Calculated properties

DFT (PBEsol) predicts that a (10-10)-oriented surface of Y-Sc-Pd compound YScPd (P-62m) (18.3 Å thick film) has a work function of 2.9 eV.
DFT-LDA predicts that a neutral O vacancy in BaInTeO6 (P312) (27-atom cell) has a DOS within ~0.4 eV of E_F of 0.571 states/eV per atom.